DFT results

[transition-state theory on HSE06-D3(BJ)//r2SCAN+rVV10] amorphous SiO2 with a methylated surface, used as a model of SiOCH, having 2.8 Si-CH3 and 1.4 OH per square nanometer, reaction OH* + aniline → NHPh* + H2O, 1.45 nm² supercell, gas pressure 10 Pa (remark: not checked against measurements; one patch of a glass that a learned potential made; the slab may have a lower form; with estimated vibrations): Arrhenius activation energy for desorption of the gaseous product at 250 °C = 0.38 eV, lg(k_des/s⁻¹) for gaseous product desorption, T = 250 °C = 12.9
[transition-state theory on ωB97M-V//r2SCAN+rVV10] amorphous Si3N4 with 4.3 NH2 and 4.3 NH per nm², reaction N-H* + PCl3 → N-PCl2* + HCl, 1.16 nm² cell, gas at 10 Pa (remark: not checked against measurements; its edge-sharing tetrahedra may be unusually reactive; one patch of a glass that a learned potential made; the adsorbed by-product has given its proton to another atom; the slab has a lower form): Arrhenius activation energy for desorption of the gaseous product at 250 °C = 1.10 eV, lg(k_des/s⁻¹) for gaseous product desorption, T = 250 °C = 5.7
[transition-state theory on HSE06-D3(BJ)//r2SCAN+rVV10] clean amorphous HfO2, reaction [C6H5N]H* + MoCl5 → [C6H5N]MoCl4* + HCl at a full inhibitor layer of aniline (bound by aniline → C6H6N* + H*; 1.7 per nm²), less one molecule per cell,, 1.19 nm² supercell, gas pressure 10 Pa (remark: not checked against measurements; an upper limit; one patch of a glass that a learned potential made; other bonds change too; the reference layer relaxed to a lower form; with estimated vibrations): Arrhenius activation energy for desorption of the gaseous product at 400 °C = 0.90 eV, lg(k_des/s⁻¹) for gaseous product desorption, T = 400 °C = 7.7